First-principles data

Compound	Symmetry	Case	Method	Result
2H-tungsten(IV) selenide	-	biaxially strained by +1% in the (0001) plane, cell otherwise fixed	PBE+D3(BJ)	lowest optical phonon at the zone centre (negative if imaginary) 24.63 cm⁻¹; mean electronic relative permittivity 13.06
ordered Ge0.5Si0.5S2	No. 82	-	PET-OMat-S (machine-learned potential)	lowest optical phonon at the zone centre (negative if imaginary) 95.72 cm⁻¹